Q: What does ωB97M-V//ωB97X-D3(BJ) give for the gas-phase dissociation TeCl(OSiMe3) → TeCl + OSiMe3 (remark: not checked against measurements)?
A: The bond dissociation energy at 0 K is 2.79 eV.

Task: estimate the RPBE+D4 result for Mn diffusion along the coincidence interface of Cu(111) with two sheets of 2H-MoS2 (matched at 19:12 surface cells, rotated by 6.6°, MoS2 strained by -0.2% and -0.2%) (remark: the same calculation in r2SCAN missed its lab check; an idealized interface).
Answer: activation energy including any defect formation (along [-101]) 1.62 eV, activation energy including any defect formation (along [1-21]) 1.62 eV, activation energy in the easiest direction minus the bulk's -0.84 eV and activation energy in the easiest direction minus the bulk's, plus the segregation energy -0.92 eV

Task: estimate the result of a mean-field microkinetic model on rev-vdW-DF2 (worse than guessing on published processes) for the thermal ALD cycle WCl6 / purge / Zn(C2H5)2 / purge for W on W(110) (doses: 10 Pa for 2 s then 100 Pa for 10 s, with 5 s purges) (remark: this model missed its lab check; no growth of W, with solid C favoured; that may be false, as this functional puts deposition too far uphill).
Answer: net W growth per cycle (100 °C) 0.00 atoms/nm², net W growth per cycle (200 °C) 0.00 atoms/nm², net W growth per cycle (300 °C) 0.00 atoms/nm² and net W growth per cycle (400 °C) 0.00 atoms/nm²

Task: estimate the PBEsol at r2SCAN's lattice result for a Fe–Li defect pair (Fe_Ga–Li_Ga) in α-GaN (Cs-symmetric defect, net charge -2).
Answer: mean distance from Li to 4 N neighbours (for the defect's Li) 2.032 Å

Task: estimate the HSE06-D3(BJ)//r2SCAN+rVV10 result for the reaction Hf(PMe3)* + PMe3(g) → Hf(PMe3)2* at a top Hf atom (originally bonded to 6 F) on amorphous HfOF2 model (A = 1.39 nm² per surface cell) (remark: not checked against measurements; a state may be metastable; one site of one small amorphous model).
Answer: reaction energy of the ligand's uptake -1.21 eV

Q: What does PBEsol on HSE06 geometries give for an Al–Ti defect pair (Al_Hf–Ti_Hf) in o-HfO2 (Pca2_1) (charge 0, spin 1/2, about C1 symmetry, nucleus: Hf with 7 O at 2.02 to 2.26 Å, 2.23 Å from the atom with the most spin) (remark: a lower, rearranged state exists; the electron may be partly the host's own; the isotropic part lacks core polarization)?
A: The isotropic ¹⁷⁷Hf hyperfine coupling a is -8.37 MHz and the axial ¹⁷⁷Hf hyperfine coupling b (A∥ = a + 2b) is -0.20 MHz.

Q: What does rev-vdW-DF2 give for the reaction cod* + O* → cyclo[CH2CH2CHCHCH2CHCHCH]* + OH* on Rh(100) (cod: 1,5-cyclooctadiene) (remark: this method missed its lab check; a lower path, on which other bonds change too, may exist)?
A: The activation barrier from the separately adsorbed reactants is 1.18 eV.

Q: What does rev-vdW-DF2 give for BH3 adsorbed on Mo(321) with an B precoverage of 16.2 nm⁻² (lateral cell area: 1.11 nm²) (remark: the search may have missed a lower arrangement of the layer)?
A: The shortest bond from adsorbate B to surface B is 1.76 Å, the shortest bond from adsorbate B to surface Mo is 2.38 Å, the shortest bond from adsorbate H to surface Mo is 1.96 Å and the longest B-H bond length within the adsorbate is 1.28 Å.